MACE-MPA-0 (machine-learned potential) run on TiIr₂ (#12) finished: K0 = 270 GPa
SevenNet-l3i5 (machine-learned potential) run on Hf₃N (#167) finished: K0 = 136 GPa
PBEsol run on TaMoCoRh (Pmmm) finished: K0 = 268 GPa
PET-MAD-S 1.6 (machine-learned potential) run on ordered Hf₀.₅Ti₀.₅Ge₂ (#38) finished: K0 = 106 GPa
PET-OMAD-S (machine-learned potential) run on ZrPdPtSiGe (#21), 1 + 1 superlattice finished: K0 = 166 GPa
MACE-MPA-0 (machine-learned potential) run on TaNi₄Zn (#216) finished: K0 = 206 GPa
rev-vdW-DF2 run on cubic zirconium carbide finished: K0 = 235 GPa [measured: bulk modulus = 206 GPa (298 K)]
MACE-MPA-0 (machine-learned potential) run on K6OSeS (P-3m1), 2 + 2 superlattice finished: K0 = 21 GPa
PET-OMat-S (machine-learned potential) run on ordered Sc₀.₅In₀.₅N (#113), 2 + 2 superlattice finished: K0 = 115 GPa
PET-OMAD-S (machine-learned potential) run on Au2InSn (P-6m2), 1 + 1 superlattice finished: K0 = 86 GPa
PET-MAD-S 1.6 (machine-learned potential) run on ZrNbMo₂Ge₂ (#31) finished: K0 = 164 GPa
PBEsol run on ordered Sc₀.₅Al₀.₂₅Ga₀.₂₅N (#6), 1 + 1 superlattice finished: K0 = 149 GPa
PBEsol run on MoWFe2Pt4 (P4/mmm), 1 + 1 superlattice finished: K0 = 264 GPa
MACE-MPA-0 (machine-learned potential) run on Ba₂ZrNbO₆ (#51), 2 + 2 superlattice finished: K0 = 153 GPa
EAM (force field) run on MgZrNi₄ (#216) finished: K0 = 144 GPa
PET-OMat-S (machine-learned potential) run on Mn₂CoNiSi₂ (#14), 2 + 2 superlattice finished: K0 = 156 GPa